| compound | symmetry | case | functional | remark | result |
|---|---|---|---|---|---|
| single interstitial Li atom in a-GeS2 | - | total charge +1, E_F halfway between the band edges, sample mean over cells with the metal at each cell's lowest-energy site | PBEsol on r2SCAN geometries | not checked against measurements; a learned potential made the glass; the guest binds to a flaw of the glass in some cells; the glass settled further in some cells | solution energy (against bulk Li) -1.73 eV; solution energy (against a free Li atom) -3.41 eV |
| a-La2Hf2O7 | - | one H2O molecule, deepest energy well in a single cell, centered 2.28 Å from the closest atom of the undisturbed matrix, with a closest contact of 1.76 Å between H and O | PBE0-D3(BJ) on r2SCAN+rVV10 geometries | not checked against measurements; a learned potential made the glass; bonds of the glass change; for the intact gas, which may also react with the glass; the energy may include a settling of the glass; a lower site may be missing | solution energy (from the free gas, negative if bound) -0.89 eV |
| an extra Ni atom in amorphous HfAl2O5 | - | charge +1, Fermi level at mid-gap, mean over cells' lowest sites | HSE06 on r2SCAN geometries | not checked against measurements; a learned potential made the glass; the glass settled further in some cells | solution energy (against a free Ni atom) -3.11 eV |
| single interstitial W atom in a-SiO2 | - | total charge +3, E_F halfway between the band edges, sample mean over cells with the metal at each cell's lowest-energy site | r2SCAN+rVV10 on r2SCAN geometries | not checked against measurements; a learned potential made the glass | solution energy (against bulk W) 9.10 eV; solution energy (against a free W atom) 0.75 eV |
| intermetallic OsAl | Pm-3m | V_Al–P complex, 8 Os and 6 Al around the P atom, energy to form the vacancy counted, P2 gas as the P source, removed Al placed in a pure Al reservoir | r2SCAN+rVV10 on rescaled r2SCAN geometries | not checked against measurements | solution energy (without zero-point energy) -0.82 eV; solution energy (with zero-point energy from r2SCAN) -0.80 eV |
| trimolybdenum silicide (Mo3Si) | Pm-3n | Li_Si center, chemical-potential range limited by precipitation of the pure elements or by vacancies forming spontaneously, without other compounds as competing phases | optB86b-vdW on r2SCAN geometries | not checked against measurements | solution energy (Mo-rich, Li from bulk Li) 0.75 eV; solution energy (Si-rich, Li from bulk Li) 1.97 eV |
| a-MgSiO3 | - | one N2 molecule, deepest energy well in a single cell, centered 2.58 Å from the closest atom of the undisturbed matrix, with a closest contact of 2.44 Å between N and Mg | r2SCAN on r2SCAN+rVV10 geometries | not checked against measurements; a learned potential made the glass | solution energy (from the free gas, negative if bound) 0.01 eV |
| titanium trialuminide (TiAl3) | I4/mmm | Sb_Ti center | optB86b-vdW on r2SCAN geometries | not checked against measurements | solution energy (against bulk Sb and bulk Ti) 3.40 eV |
| vanadium(III) nitride (VN) | P-6m2 | Be_i center | PBEsol on r2SCAN geometries | not checked against measurements; a structure wasn't relaxed in its final electronic state | solution energy (against bulk Be) 1.96 eV |
| single interstitial Ni atom in a-La2Hf2O7 | - | total charge +1, E_F halfway between the band edges, sample mean over cells with the metal at each cell's lowest-energy site | PBEsol on r2SCAN geometries | not checked against measurements; a learned potential made the glass | solution energy (against bulk Ni) 1.40 eV; solution energy (against a free Ni atom) -4.06 eV |
| Ta5N6 (tantalum nitride) | P63/mcm | F_i center, most stable position, F coordination: 6 N + 2 Ta, F source: F2(g) | PBEsol on rescaled r2SCAN geometries | not checked against measurements; the real crystal is probably full of vacancies, unlike this ideal one | solution energy (without zero-point energy) 0.18 eV; solution energy (with zero-point energy from r2SCAN) 0.22 eV |
| rhodium monosilicide (RhSi) | Pnma | Fe_Rh center | RPBE on r2SCAN geometries | not checked against measurements | solution energy (against bulk Fe and bulk Rh) 1.21 eV |
| moly disilicide (MoSi2) | I4/mmm | Cr_Mo center, chemical-potential range limited by precipitation of the pure elements or by vacancies forming spontaneously, without other compounds as competing phases | RPBE on r2SCAN geometries | not checked against measurements; may not be converged with the cell's size | solution energy (Mo-rich, Cr from bulk Cr) 0.63 eV; solution energy (Si-rich, Cr from bulk Cr) -0.75 eV |
| interstitial metal atom, Mo, in a-SiN:H with hydrogen concentration of 20 at.% | - | total charge +1, E_F halfway between the band edges, sample mean over cells with the metal at each cell's lowest-energy site | HSE06 on r2SCAN geometries | not checked against measurements; the glass is a bond-switching model | solution energy (against a free Mo atom) -2.94 eV |
| a-In2O3 | - | one H2 molecule, deepest energy well in a single cell, centered 2.22 Å from the closest atom of the undisturbed matrix, with a closest contact of 2.10 Å between H and O | rev-vdW-DF2 on r2SCAN+rVV10 geometries | not checked against measurements; a learned potential made the glass; for the intact gas, which may also react with the glass | solution energy (from the free gas, negative if bound) 0.61 eV |
| titanium disilicide (TiSi2) | Cmcm | Al_Si center, lowest-energy inequivalent site | RPBE on r2SCAN geometries | not checked against measurements | solution energy (against bulk Al and bulk Si) -0.09 eV |
| an extra Ga atom in amorphous Ru72B28 | - | relaxed from the largest voids, mean over sites | PBEsol on r2SCAN geometries | not checked against measurements; a learned potential made the glass | solution energy (against bulk Ga) 0.17 eV |
| a-SiOₓ with x = 1.5 and one extra Ni atom | - | total charge +2, E_F halfway between the band edges, sample mean over cells with the metal at each cell's lowest-energy site | r²SCAN | not checked against measurements; the glass is a bond-switching model | solution energy (against bulk Ni) 4.85 eV; solution energy (against a free Ni atom) 0.26 eV |
| TaN | P-6m2 | Zn on Ta's site | optB86b-vdW on r2SCAN geometries | not checked against measurements | solution energy (against bulk Zn and bulk Ta) 4.07 eV |
| ScAl | Pm-3m | Ge on Al's site | optB86b-vdW on r2SCAN geometries | not checked against measurements | solution energy (against bulk Ge and bulk Al) -0.20 eV |
| ditantalum carbide (Ta2C) | P-3m1 | V_Ta–O complex, O in a Ta vacancy surrounded by 5 Ta and 1 C, C host atoms displaced from ideal sites, vacancy creation included, O supplied from O2 gas, removed Ta to pure Ta | r²SCAN | not checked against measurements | solution energy (without zero-point energy) 1.68 eV; solution energy (with zero-point energy) 1.72 eV |
| columbium (Nb) | Im-3m | Cr_i center | RPBE on r2SCAN geometries | not checked against measurements | solution energy (against bulk Cr) 2.99 eV |
| Ta | Im-3m | Cd on Ta's site | PBEsol on r2SCAN geometries | not checked against measurements | solution energy (against bulk Cd) 0.78 eV |
| an extra Au atom in hydrogenated amorphous silicon nitride (SiN:H) with 20% H | - | charge 0, mean over cells' lowest sites | r²SCAN | not checked against measurements; the glass is a bond-switching model; the guest binds to a flaw of the glass in some cells | solution energy (against bulk Au) 2.07 eV; solution energy (against a free Au atom) -1.36 eV |